Calculated properties

crystal  symmetry  system  method  remark  result
isolated bismuth adatom on an unsupported 2H-WSe2 monolayer  -  -  HSE06  lacks dispersion, which matters here; not checked against measurements  formation energy when neutral (from solid Bi) 2.24 eV
glassy InGaZnO4  -  O atom (bonded to 1 In, 1 Ga and 1 Zn; 2.77 Å from the defect) at interstitial H (charge -1; as H on metal; nearest metals In at 1.8 Å, Zn at 2.0 Å, Ga at 2.9 Å, Ga at 3.0 Å and Ga at 3.2 Å)  HSE06 on r2SCAN geometries  such values missed their lab check; a learned potential made the glass; usually not the lowest form at this charge; includes a lasting rearrangement of the glass  quadrupole coupling C_Q of ¹⁷O 5.13 MHz
heavily lutetium-doped ZnO (P63mc, 2.78% of the zinc replaced, 1.2×10²¹ dopant atoms/cm³)  -  periodic array of neutral dopants, at the undoped r2SCAN lattice, no spin-orbit coupling  HSE06 on r2SCAN geometries  not checked against measurements  Fermi level above the conduction band edge 1.197 eV
the reaction Ti(CH3)Cl3(g) + 9/2 [Al(CH3)2Cl]2(g) → Al3Ti(s) + 6 Al(CH3)Cl2(g) + 13 CH3(g)  -  -  r2SCAN+rVV10//rev-vdW-DF2  this method missed its lab check, putting depositions too far uphill  electronic reaction energy 27.05 eV; reaction free energy with each gas at 1 bar (200 °C) 16.09 eV; reaction free energy with each gas at 1 bar (300 °C) 14.11 eV; reaction free energy with each gas at 1 bar (400 °C) 12.15 eV
cyclo[C(CH2)CHCHCHCH] adsorbed on Si-terminated HfSi(210) (axes b < c < a)  -  -  r2SCAN+rVV10//rev-vdW-DF2  the same calculation in rev-vdW-DF2 missed its lab check  adsorption energy (negative if bound) -2.63 eV; formation energy (against CH4(g) and H2(g)) 6.20 eV
free-standing h-BN monolayer with one N vacancy and one P atom on its surface  -  the relaxed defect's two sides differ, and one is called the upper  rev-vdW-DF2 on r2SCAN+rVV10 geometries  r2SCAN+rVV10 missed the one such barrier measured; partly strain, at r2SCAN+rVV10's lattice constant  energy relative to the free atom (at the transition state for passing through) -4.88 eV; energy relative to an adatom on the pristine sheet (at the transition state for passing through) -4.71 eV
reaction SiH4* → SiH3* + H* on Ni/Si-terminated NiSi(111) precovered with 1.9 acac per nm²  -  1.54 nm² cell, acac: acetylacetonate  RPBE//rev-vdW-DF2  the reactant is unbound in this method, so this means little  activation barrier from the adsorbed reactant 0.37 eV
gaseous TaO2H  -  name: hydridodioxotantalum  ωB97X-D3(BJ)  -  Ta-O distance (center to ligand) 1.721 Å; Ta-H distance 1.787 Å; H-Ta-O angle 104 degrees; O-Ta-O angle 107 degrees
AlMe2Cl adsorbed on fluorinated bixbyite In2O3(111), with 3.4 bridging F per nm²  -  coverage 0.56 per nm², intact  r2SCAN+rVV10  at best metastable, as a reacted form is lower in r2SCAN+rVV10  shortest bond from adsorbate Cl to surface In 2.58 Å; shortest bond from adsorbate Al to surface O 1.84 Å; largest change in Al-Cl bond length on adsorption 0.222 Å; largest change in Al-C bond length on adsorption 0.012 Å
product complex of the gas-phase protolysis MoF6 + (CH3)2NNH2 → Mo(CH3N(CH3)NH)F5 + HF  -  singlet  ωB97X-D3(BJ)  -  entropy at 298 K and 1 bar relative to the separated reactants -155.6 J/(mol K); total Hirshfeld charge on the first reactant's atoms -0.41 e
methylated a-SiO2 (SiOCH model) with 2.8 Si-CH3 and 1.4 OH per nm²  -  1-octanethiol adsorbed, 2.90 nm² cell  r2SCAN+rVV10  not checked against measurements; one patch of a glass that a learned potential made; the slab may have a lower form  molecular adsorption energy (negative if bound) -0.89 eV
Si(100)-(2×1) with the dangling bond of every dimer atom saturated by one H  -  C atom (in C3H9Si; bonded to 3 H and Si; one of 3 alike) of the adsorbed product of the step Si-H* + SiMe3(NMe2) → Si-SiMe3* + HNMe2, coverage 0.85 per nm²  HSE06 ΔSCF on r2SCAN+rVV10 geometries  its lab check passed, but had no case like this; the product may have lower forms  core-level C 1s binding energy (from the vacuum level of the adsorbate-free surface, calibrated to one measured line) 288.68 eV
Yb-doped wurtzite GaN with Yb on 16.7% of cation sites  -  stress-free, one quasi-random Ga40Yb8N48 cell, single domain  r2SCAN+rVV10  not checked against measurements  piezoelectric constant e33 1.31 C/m²; piezoelectric constant e31 -0.54 C/m²; piezoelectric constant e15 -0.32 C/m²; piezoelectric constant e31,f of a clamped film -1.06 C/m²
2×1-reconstructed Si(001), otherwise H-terminated  -  reaction PH3(g) → PH2* + H* (dissociative adsorption) at the two atoms of one dimer (bare Ge and bare Ge), 2.36 nm² cell  HSE06-D3(BJ)//r2SCAN+rVV10  r2SCAN+rVV10 missed its lab check on barriers  activation barrier (from the adsorbed state) 0.84 eV; transition-state energy (relative to the separated reactants) -0.26 eV; reverse barrier 1.65 eV
Pd at the Cu(111)/Ru(0001) coincidence interface  -  one solute atom per 0.72 nm², matched at 13:12 surface cells, rotated by 16.1°, Ru strained by -2.7% and -2.7%  PBEsol  the same calculation in r2SCAN missed its lab check; an idealized interface, with no sites tried inside the Ru; the conductor would break within itself first  Rice-Wang change in the work of separation per solute atom (negative if embrittling) (solute on the Cu fracture surface) -0.17 eV
gas-phase electron-impact dissociative ionization e + SnF(OH)3 → Sn(OH)3⁺ + F + 2e  -  -  PBE0-D3(BJ)//ωB97X-D3(BJ)  not checked against measurements  thermochemical threshold energy at 0 K 12.71 eV
amorphous In-Ga-Zn oxide (In:Ga:Zn = 2:1:2)  -  O atom (neighbours Zn at 1.90 Å (which has 3 O), In at 2.21 Å (4 O), In at 2.27 Å (4 O), In at 2.37 Å (6 O); 2.87 Å from the defect) at an O vacancy (charge +1; the missing O was bonded to 1 In and 3 Zn; nearest metals In at 2.2 Å, Zn at 2.2 Å, Zn at 2.3 Å, Zn at 2.5 Å and Zn at 3.7 Å)  r2SCAN  a learned potential made the glass; it may ionize in a larger cell; this form is never the stable one in HSE06  net s spin on the atom (in its PAW sphere) 0.010 electrons; net p spin on the atom (in its PAW sphere) 0.054 electrons
product complex of the gas-phase ligand exchange Ni(CH2CHCH2)Cp + SiH2Cl2 → NiCpCl + SiH2ClCH2CHCH2  -  singlet  ωB97X-D3(BJ)  -  Si-C distance (bond that the reaction forms) 1.87 Å; Si-C Mayer bond order (bond that the reaction forms) 1.05
hydroxylated anatase TiO2(001), with 4.7 terminal OH per nm², after replacing 4.7 OH per nm² by Br  -  1.28 nm² cell  r2SCAN+rVV10  -  shift of the vacuum level from the unmodified surface (against the potential deep in the slab) 0.68 eV
cyclo[CH2CH2CH2CH2CH]* → cyclo[CH2CH2CH2CHCH]* + H* on Si/Ti-terminated Ti5Si3(0001)  -  -  rev-vdW-DF2  this method missed its lab check; the program warned about an electronic state  activation barrier from the adsorbed reactant 0.86 eV
F at an interstitial site in amorphous In-Zn oxide (In:Zn = 1:2 at. ratio)  -  at a site where it rests at charge -1 as a fluoride ion, with F bonded to Zn at 2.08 Å, Zn at 2.26 Å, Zn at 2.29 Å, Zn at 2.31 Å, Fermi level at the conduction band minimum, against ½F2  r2SCAN  a learned potential made the glass; not checked against measurements; one site in one model  formation energy (charge -1) -2.74 eV
amorphous indium-zinc oxide (1:1 In:Zn)  -  Zn atom (bonded to 4 O; 3.16 Å from the defect) at interstitial H (charge +1; as a hydroxyl; nearest metals In at 2.5 Å, In at 2.7 Å, In at 2.7 Å, Zn at 2.8 Å and Zn at 2.9 Å)  HSE06 on r2SCAN geometries  such values missed their lab check; a learned potential made the glass; includes a lasting rearrangement of the glass  quadrupole coupling C_Q of ⁶⁷Zn -14.6 MHz
a-Si3N4 slab terminated by NH2 (4.3 nm⁻²) and NH (4.3 nm⁻²)  -  reaction Mo(CO)6 → Mo(CO)5* + CO, 1.16 nm² cell, gas at 10 Pa  transition-state theory on rev-vdW-DF2//r2SCAN+rVV10  this method missed its lab check on sticking probabilities; its edge-sharing tetrahedra may be unusually reactive; one patch of a glass that a learned potential made; the slab has a lower form  Arrhenius activation energy of the reaction from the adsorbed state (250 °C) 1.06 eV; log10 of the rate constant of the reaction from the adsorbed state in s⁻¹ (250 °C) 2.4; log10 of the reverse rate constant in s⁻¹ (250 °C) 3.3; log10 of the reaction probability per collision (250 °C) -11.5
unsupported 6-cation-layer ZrO2 (110) slab cleaved from the tetragonal P42/nmc phase  -  indexed on a 3.6 × 3.6 × 5.2 Å cell, at +3% biaxial strain, bare, held to its symmetry  r2SCAN+rVV10  not checked against measurements; keeps its phase only while its symmetry is held  mean bond length of O bound to 2 cations (at the surface) 2.08 Å; mean Bader charge of O bound to 2 cations (at the surface) -1.27 e; mean bond length of O bound to 3 cations (at the surface) 2.21 Å; mean Bader charge of O bound to 3 cations (at the surface) -1.36 e
clean (111) surface of copper  -  HfCl4 adsorbed on a full inhibitor layer of butyl(dimethylamino)dimethylsilane (bound by SiMe2(nBu)(NMe2) → SiC8H20N* + ½ H2; 1.3 per nm²), less one molecule per cell,, 1.48 nm² cell  transition-state theory on optB88-vdW//r2SCAN+rVV10  not checked against measurements; with estimated vibrations  Arrhenius activation energy of molecular desorption (250 °C) 1.12 eV; log10 of the rate constant of molecular desorption in s⁻¹ (150 °C) 3.5; log10 of the rate constant of molecular desorption in s⁻¹ (250 °C) 6.1; log10 of the rate constant of molecular desorption in s⁻¹ (350 °C) 7.8
Mo5Si3 (pentamolybdenum trisilicide)  I4/mcm  chlorine substitutional on silicon, the 8h Si site  r2SCAN  not checked against measurements  formation energy relative to that of Cl's most stable site (extreme Mo-rich limit, where a native defect costs no energy) 0.00 eV; formation energy relative to that of Cl's most stable site (extreme Si-rich limit, where a native defect costs no energy) 1.62 eV; formation energy relative to that of Cl's most stable site (chemical potentials midway between their two extremes) 0.21 eV
acac adsorbed on Ru(10-11)  -  acac: acetylacetonate  optB88-vdW//rev-vdW-DF2  the same calculation in rev-vdW-DF2 missed its lab check  formation energy (against CH4(g), H2O(g) and H2(g)) 2.97 eV
gas-phase reaction Lu(NEtMe)3 → LuH(NEtMe)2 + MeN=CHMe  -  -  transition-state theory on CCSD(T)//PBE0-D3(BJ)  not checked against measurements; the saddle lies below the separated products  log10 of the high-pressure rate constant in s⁻¹ (200 °C) 0.7; log10 of the high-pressure rate constant in s⁻¹ (300 °C) 4.2; log10 of the high-pressure rate constant in s⁻¹ (400 °C) 6.7
gaseous HfMe(OMe)⁺  -  doublet, cation of: methoxo(methyl)hafnium  ωB97X-D3(BJ)  -  Hf-C distance (center to ligand) 2.141 Å; Hf-O distance 1.825 Å; C-Hf-O angle 104 degrees
the gas-phase dissociative electron attachment e⁻ + SiH2(NH2)2 → SiH(NH2)2⁻ + H  -  -  r2SCAN-D4//ωB97X-D3(BJ)  not checked against measurements  thermochemical threshold energy at 0 K 3.14 eV
gaseous Cu(acac)(N2)  -  name: (acetylacetonato)(dinitrogen)copper  PBE0-D3(BJ)//ωB97X-D3(BJ)  not checked against measurements; an electronic state is unsure  vertical ionization energy 7.84 eV
interstitial O in amorphous In-Ga-Zn-O with an In:Ga:Zn atomic ratio of 2:3:1  -  mean over sites  HSE06  a learned potential made the glass; not checked against measurements, and a related check on crystals missed  transition level above valence band (0/-2) 1.56 eV